DFT results

compound  space group  case  theory  remark  result
Al2O3  -  N migration by the vacancy mechanism, corundum, on O's site, paired with a vacancy of O, charge +1  r²SCAN  this method missed its lab check  E$_{mig}$ for diffusion in three dimensions 2.65 eV
Sc16O15  R-3m  (0001) surface, ending in 3 O over 4 Sc  r²SCAN  -  work function Φ 3.99 eV
lithium metahafnate (Li$_{2}$HfO$_{3}$)  C2/c  carbon substituting for oxygen ($\mathrm{C_{O}}$), site 8f at 0.23 0.42 0.51  r2SCAN with HSE06 band edges  further charges may be stable  emission linewidth at 300 K for electron capture by the +4 charge state 0.92 eV
HfUSe$_{4}$  C2/m  -  r2SCAN+rVV10  -  net moment μ$_{net}$ of the free-standing layer 2 μB per formula unit; geometric thickness of one layer (without vdW radii) 3.11 Å; single-layer strain on separation from the parent crystal 0.0 %; bulk interlayer spacing 6.18 Å; shortest interatomic distance between layers 3.77 Å
ordered Ga$_{0.75}$Al$_{0.25}$P  I$\bar{4}$2m  interstitial gallium ($\mathrm{Ga_{i}}$)  r2SCAN with HSE06 band edges  -  unpaired-spin count for q = +3 0.00; unpaired-spin count for q = +2 1; unpaired-spin count for q = +1 0.00
ordered Cd$_{0.125}$Zn$_{0.875}$Se  F$\bar{4}$3m  (210) facet, terminated by 2 Se (out of 3 Se) over 4 Zn, from the bulk band edges  r²SCAN  -  VBM depth below vacuum 6.44 eV
B1 barium monosulfide  -  -  r2SCAN+rVV10 with HSE06 band edges  -  p-type pinning level above the valence band edge -0.18 eV; n-type doping limit (E$_{CBM}$ − E$_{F}$) -1.68 eV
WVO$_{4}$  Cmmm  -  r²SCAN  -  volume 10.7 A^3/atom
Hf(SO$_{4}$)$_{2}$·4H$_{2}$O  Fddd  -  r2SCAN+rVV10  -  energy above hull (E$_{hull}$) 0.0 meV per atom; atomisation energy per atom 4.46 eV atom⁻¹; density 3.63 g cm⁻³; heat of formation with spin-orbit effects included -1.599 eV atom⁻¹
InBa$_{2}$SbSe$_{5}$  Cmc2$_{1}$  vacancy on the selenium sublattice ($\mathrm{V_{Se}}$), site 4a at 0 0.28 0.03, in the growth that favours it most  r2SCAN+rVV10 with HSE06 band edges  further charges may be stable; By its imaginary polar vibration the perfect crystal would distort at 0 K, and these numbers are for the undistorted form  defect formation enthalpy with the Fermi energy at midgap 1.15 eV
Mg$_{3}$SrSiN$_{4}$  I4$_{1}$/a  aluminum substituting for silicon ($\mathrm{Al_{Si}}$)  r2SCAN with HSE06 band edges  further charges may be stable  unpaired-spin count for q = 0 1; unpaired-spin count for q = -1 0.00
Zn$_{6}$Ba$_{3}$Si$_{4}$TeO$_{20}$  C2/m  (010) facet, terminated by a half layer of O over Ba$_{3}$TeO$_{4}$, from the bulk band edges  HSE  -  conduction band minimum below the vacuum level 1.62 eV
PX-phase lead(II) titanate  -  (001) facet, terminated by PbTiO$_{3}$ over PbTiO$_{3}$  r²SCAN  -  perpendicular relaxation of the outermost lead atoms away from the slab's central plane -0.15 Å; perpendicular relaxation of the outermost titanium atoms away from the slab's central plane -0.13 Å
Ho2Cu(SO4)2(TeO3)2  P-1  (010) surface, ending in O over O and Te  r²SCAN  4f moments left out  local moment on the copper atoms nearest the surface 0.69 μB
CdC$_{10}$N$_{2}$H$_{8}$I$_{2}$  Cmmm  -  r2SCAN+rVV10  -  E$_{vac}$ − E$_{CBM}$ (monolayer) 3.77 eV; geometric thickness of one layer (without vdW radii) 4.31 Å; bulk interlayer spacing 6.52 Å; shortest interatomic distance between layers 2.61 Å
LaRh  Cmcm  (001) surface, ending in half a plane of LaRh over LaRh  r²SCAN  -  surface formation energy 1.22 J/m²